Sc<sub>3</sub>Hf<sub>2</sub>AlRh<sub>6</sub> (space group Immm), -3.6% equibiaxial strain in (010), other strain components zero by GGA-PBEsol -> lowest optical phonon frequency at Γ (imaginary shown as negative) 99.35 cm-1
Ag<sub>3</sub>CuCl<sub>4</sub> (space group I-42m), biaxially strained by +3.6% in the (100) plane by HSE -> lowest optical phonon frequency at Γ (imaginary shown as negative) 26.59 cm-1